Computed values

According to r2SCAN+rVV10, Ge1 Pb2 Sn1 Te4 in Pm, monoclinic has a net spin moment of 0.00 μ_B/atom.
At the DFT-r2SCAN level, Al3 Bi2 C5 Na1 Zr4 in P-6m2, hexagonal shows a net spin moment of 0.00 μ_B/atom.
At the r2SCAN+U level, Cu2 K1 Na1 O4 in Pmmn, orthorhombic shows a net spin moment of 0.00 μ_B/atom.
According to r2SCAN+rVV10, C2 I2 O2 Os1 in P-1, triclinic has a net spin moment of 0.00 μ_B/atom.
According to r2SCAN+rVV10, Al1 Co1 Te3 in R3m, rhombohedral has a net spin moment of 0.00 μ_B/atom.
At the r2SCAN+rVV10 level, Hg1 Mg1 P4 Sn2 in I-4, tetragonal shows a net spin moment of 0.00 μ_B/atom.
At the r2SCAN+rVV10 level, As2 Cs1 Sc4 Te3 in P-6m2, hexagonal shows a net spin moment of 0.00 μ_B/atom.
At the DFT-r2SCAN level, S1 V2 in P4/nmm, tetragonal (remark: the magnetic order is undecided) shows a net spin moment of 0.00 μ_B/atom.
At the DFT-r2SCAN level, Be50C19N8 in P-31m shows a net spin moment of 0.00 μ_B/atom.
According to DFT-r2SCAN, CaZr2O5 in C2/c has a net spin moment of 0.00 μ_B/atom.
At the DFT-r2SCAN level, Al1 O4 Ta1 in I4_1/a, tetragonal shows a net spin moment of 0.00 μ_B/atom.
At the r2SCAN+U level, Fe2 Mn2 O13 Sr6 in Pc, monoclinic (remark: the magnetic order is undecided) shows a net spin moment of 0.48 μ_B/atom.